First-principles data

crystal; symmetry; case; functional; result
MgZnIn; P-6m2; (11-20) surface, 13.9 Å film; r2SCAN; workfunction 4.1 eV
NiBa3O4; R-3c, rhombohedral; -; HSE06; "computed maximum bandgap in the neighbourhood of the Fermi energy 3.483 eV; computed electronic gap between occupied and empty levels 3.483 eV; maximum spin magnetic moment on a single atom 1.483 μB"